DFT results

## wurtzite GaN (P63mc), Mg on Ga's site next to Zn on Ga's site, charge -1, spin 1/2, about C1 symmetry, nucleus: N with 2 Ga at 1.92 to 1.93 Å, 1 Zn at 2.06 Å and 1 Mg at 2.10 Å, with the most spin
PBEsol on HSE06 geometries results
isotropic hyperfine parameter A_iso of ¹⁴N: 9.91 MHz
dipolar hyperfine coupling T of ¹⁴N (A∥ = A_iso + 2T): 16.4 MHz
¹⁴N quadrupole coupling constant e²qQ/h: 1.92 MHz
integrated spin magnetization in the atom's Voronoi volume: 0.351 electrons

## aluminum nitride, Vac_Al–Zn_Al pair, charge -1, spin 3/2, about Cs symmetry, nucleus: N with 3 Al at 1.86 to 1.89 Å, 3.49 Å from the atom with the most spin, mean of 2 alike
hybrid DFT (HSE06) results
isotropic hyperfine parameter A_iso of ¹⁴N: 10.0 MHz
dipolar hyperfine coupling T of ¹⁴N (A∥ = A_iso + 2T): 11.6 MHz
¹⁴N quadrupole coupling constant e²qQ/h: 5.10 MHz
quadrupolar asymmetry parameter ηQ: 0.03
integrated spin magnetization in the atom's Voronoi volume: 0.764 electrons
s contribution to the site's PAW-sphere spin magnetisation: 0.020 electrons